Within r²SCAN, Al4Rh2SrSi2 (P4/mmm, #123) is found to have a theoretical density of 5.02 g/cm³, a ΔE vs. competing phases of 43 meV/atom, a crystal binding energy relative to isolated atoms of 4.73 eV per atom and a total DOS at the Fermi energy of 0.10 per eV per atom. Within r²SCAN, Sc3NaO3N (Pm-3m, #221) is found to have a theoretical density of 4.17 g/cm³, a ΔE vs. competing phases of 73 meV/atom, a crystal binding energy relative to isolated atoms of 6.20 eV per atom and a total DOS at the Fermi energy of 0.16 per eV per atom. PrCaSiBr (R3m, #160) was studied in r²SCAN+rVV10, where its theoretical density equals 4.07 g/cm³ and its ΔE vs. competing phases equals 117 meV/atom. Within r²SCAN, Be2W (P6_3/mmc, #194) is found to have a theoretical density of 10.76 g/cm³, a ΔE vs. competing phases of -100 meV/atom, a crystal binding energy relative to isolated atoms of 5.51 eV per atom and a total DOS at the Fermi energy of 0.12 per eV per atom. Within r²SCAN+rVV10, Sn6Hg (Cmcm, #63) is found to have a theoretical density of 6.72 g/cm³ and a crystal binding energy relative to isolated atoms of 3.02 eV per atom. Ni6Li13Ge5O21F3 (Cm, #8) was studied in r²SCAN, where its theoretical density equals 4.82 g/cm³ and its ΔE vs. competing phases equals 26 meV/atom. SrHgB2O5 (P-1) was studied in r²SCAN, where its theoretical density equals 5.26 g/cm³, its ΔE vs. competing phases equals 56 meV/atom and its crystal binding energy relative to isolated atoms equals 5.51 eV per atom. IrNaSe2 (P-3m1, #164) was studied in r²SCAN+rVV10, where its theoretical density equals 7.66 g/cm³, its ΔE vs. competing phases equals -21 meV/atom and its crystal binding energy relative to isolated atoms equals 4.26 eV per atom. WVCa2O6 (P2_1/c, #14) was studied in r²SCAN+U, where its theoretical density equals 5.85 g/cm³. GaInZn2Li2P4 (Pmm2, #25) was studied in r²SCAN, where its theoretical density equals 4.07 g/cm³, its ΔE vs. competing phases equals 36 meV/atom and its crystal binding energy relative to isolated atoms equals 3.03 eV per atom. Within r²SCAN, Sc3MgN3 (I-43m, #217) is found to have a theoretical density of 3.67 g/cm³, a ΔE vs. competing phases of 169 meV/atom, a crystal binding energy relative to isolated atoms of 5.72 eV per atom and a total DOS at the Fermi energy of 0.16 per eV per atom. Nb2KO4F2 (P3_221, #154) was studied in r²SCAN, where its theoretical density equals 4.22 g/cm³, its ΔE vs. competing phases equals 38 meV/atom, its crystal binding energy relative to isolated atoms equals 5.96 eV per atom and its total DOS at the Fermi energy equals 0.27 per eV per atom.